Calculated properties

Within DFT (r2SCAN), monoclinic Ce₆Mg₂Pu in #12 is found to have a field gradient Vzz (Mg) of -0.20 ×10²¹ V/m², a field gradient's asymmetry (Mg) of 0.95, a quadrupole coupling size (Mg) of 0.975 MHz and a highest NQR line (Mg) of 0.260 MHz.
Within r2SCAN+U, cubic lead manganese tungstate in #225 is found to have a density of 9.36 g/cm³.
La4RhGa in C2/c was studied in DFT (r2SCAN), where its magnetisation equals 0.018 T and its spin polarisation at Fermi level equals -6 %.
Within hybrid DFT (HSE06), Ba2GaSnP in P21/m is found to have a calculated least direct gap of 0.59 eV, a calculated band gap with spin-orbit coupling of 0.23 eV and a calculated least direct gap with spin-orbit coupling of 0.60 eV.
monoclinic InNi₂Sc₄Si₄ in #12 was studied in DFT (r2SCAN), where its volume equals 16.5 Å³/atom.
Within DFT (r2SCAN), tetragonal CuEuGa₃ in #107 is found to have an electrons per atom (filled shells, Eu 5d) of 1.8, a band centre from the Fermi level (filled shells, Eu 5d) of -2.91 eV, an electrons per atom (filled shells, Eu 4f) of 6.8, a band centre from the Fermi level (filled shells, Eu 4f) of -0.38 eV, an electrons per atom (filled shells, Cu 3d) of 9.7 and a band centre from the Fermi level (filled shells, Cu 3d) of -3.44 eV.
Within DFT (r2SCAN), Y2Cu5Zn5 in Pmmm is found to have an interband ε2 (3 eV) of 7.0 and an interband ε2 (5 eV) of 7.9.
rhombohedral Ca₇Cl₁₂Se in #148 was studied in hybrid DFT (HSE06), where its calculated least direct gap equals 5.80 eV and its calculated band gap with spin-orbit coupling equals 5.69 eV.
orthorhombic S₂SeTlU in #59 was studied in r2SCAN+rVV10, where its field gradient Vzz (Tl) equals 4.43 ×10²¹ V/m², its field gradient's asymmetry (Tl) equals 0.86, its field gradient Vzz (Se) equals -1.77 ×10²¹ V/m², its field gradient's asymmetry (Se) equals 0.62, its field gradient Vzz (S) equals -0.79 ×10²¹ V/m² and its field gradient's asymmetry (S) equals 0.04.
Within DFT (r2SCAN), Ta2W3Mo2 in C2/m is found to have a permittivity at 633 nm (ε1) of -1.5 and a permittivity at 633 nm (ε2) of 25.
Within r2SCAN shifted to the HSE06 gap, YP3O9 in Cc is found to have a refractive index at 589 nm (along b) of 1.55, a refractive index at 589 nm (nearly perpendicular to the ab plane) of 1.56 and a refractive index at 589 nm (at 5° from a) of 1.57.
Within DFT (r2SCAN), orthorhombic CoLa₃Si₂ in #62 is found to have a net moment of 0.00 μB/atom.
Within DFT (r2SCAN), the 237Np Mössbauer parameters of monoclinic BaMoNpO₆ in #5 is found to have an isomer shift against NpAl2 (Np) of -51 mm/s.
rhombohedral silver tantalate in #161 was studied in DFT (r2SCAN), where its electron mass (in the ab plane) equals 0.53 m_e and its electron mass (along c) equals 0.48 m_e.
Within r2SCAN+rVV10, orthorhombic Ag₂AlSe₄Sr in #23 is found to have a mean Bader basin volume (Ag) of 20.8 Å³, a mean Bader basin volume (Sr) of 19.4 Å³, a mean Bader basin volume (Al) of 5.9 Å³ and a mean Bader basin volume (Se) of 31.7 Å³.
Cs2TlBi2 in C2/c was studied in r2SCAN+rVV10, where its mean Bader charge (Cs) equals 0.68 e, its mean Bader charge (Tl) equals -0.03 e and its mean Bader charge (Bi) equals -0.67 e.
AuCN in P6mm was studied in r2SCAN+rVV10, where its electrons per atom (filled shells, Au 5d) equals 9.4, its band centre from the valence band top (filled shells, Au 5d) equals -3.16 eV, its electrons per atom (filled shells, C 2p) equals 2.5, its band centre from the valence band top (filled shells, C 2p) equals -4.62 eV, its electrons per atom (filled shells, N 2p) equals 3.8 and its band centre from the valence band top (filled shells, N 2p) equals -4.77 eV.
Within hybrid DFT (HSE06), orthorhombic cesium pentaborate in #62 is found to have a calculated least direct gap of 7.90 eV and a calculated band gap with spin-orbit coupling of 7.90 eV.
BeIn2Se4 in I-4 was studied in r2SCAN+rVV10 shifted to the HSE06 gap, where its refractive index at long wavelengths equals 2.60, its electronic permittivity equals 6.79, its refractive index at 589 nm equals 2.88, its birefringence at long wavelengths equals 0.088, its birefringence at 589 nm equals 0.148 and its onset of direct absorption at 1 per μm equals 2.24 eV.
KPuBr6 in R-3 was studied in hybrid DFT (HSE06), where its calculated least direct gap equals 1.50 eV.
C10H9Cl2HgN3 in P-1 was studied in r2SCAN+rVV10, where its electron density of states mass equals 1.4 m_e, its effective density of conduction states at 300 K equals 4.1e+19 per cm³, its distance to the next conduction band equals 0.10 eV, its hole mass equals 4.4 m_e, its hole density of states mass equals 4.4 m_e and its effective density of valence states at 300 K equals 2.3e+20 per cm³.
Within r2SCAN+rVV10, C4H8Cl4N3O2P3 in Cc is found to have a mean Bader charge (C) of 0.21 e, a mean Bader charge (H) of 0.04 e, a mean Bader charge (P) of 3.48 e, a mean Bader charge (O) of -1.37 e, a mean Bader charge (N) of -2.14 e and a mean Bader charge (Cl) of -0.62 e.
Cs2SnVCl6 in Fm-3m was studied in r2SCAN+U+rVV10, where its energy of formation equals -1.78 eV/atom.
hexagonal potassium nickel trichloride in #185 was studied in r2SCAN+U, where its gap slope with pressure equals -29.9 meV/GPa, its calculated gap slope with log volume equals 0.62 eV, its calculated least direct gap slope with log volume equals 0.69 eV, its log moment slope with log volume equals 0.04 and its hydrostatic bulk modulus equals 20.9 GPa.
monoclinic CaIr₂O₉Sr₃ in #14 was studied in hybrid DFT (HSE06), where its calculated least direct gap equals 0.76 eV.
monoclinic PSiZn in #8 was studied in r2SCAN+rVV10, where its reflectance (450 nm) equals 40 %, its reflectance (550 nm) equals 35 %, its reflectance (633 nm) equals 35 % and its reflectance (650 nm) equals 35 %.
monoclinic ordered LaTe₀.₂₅Se₀.₂₅S₀.₅ in #10 was studied in r2SCAN+rVV10, where its elastic constant (C46) equals 28.7 GPa.
Within DFT (r2SCAN), La6Ru2Zn in C2/m is found to have a states at the Fermi level of 0.88 per eV per atom.
Within r2SCAN+rVV10, monoclinic La₄PPtSe₂ in #10 is found to have a nearest neighbours (La–Pt) of 2.93 Å, a nearest neighbours (La–P) of 2.96 Å and a nearest neighbours (La–Se) of 3.06 Å.
Cs3Rb2US6 in C2/m was studied in hybrid DFT (HSE06), where its calculated band gap equals 0.19 eV.
trigonal Br₆CoHf in #163 was studied in r2SCAN+U+rVV10 shifted to the HSE06 gap, where its onset of direct absorption at 1 per μm equals 3.67 eV, its calculated onset above band gap equals 0.07 eV, its onset of direct absorption at 10 per μm equals 4.33 eV, its direct absorption at 589 nm equals 0.00 per μm and its efficiency of an ideal solar cell 0.5 μm thick by direct absorption equals 0.6 %.
Within r2SCAN+U, triclinic Cu₂O₂₄P₆TiV₃ in #1 is found to have a states at the Fermi level per eV per atom of its element (Cu 3d) of 1.51, a states at the Fermi level per eV per atom of its element (Ti 3d) of 0.028, a states at the Fermi level per eV per atom of its element (V 3d) of 0.68, a states at the Fermi level per eV per atom of its element (P 3p) of 0.012 and a states at the Fermi level per eV per atom of its element (O 2p) of 0.046.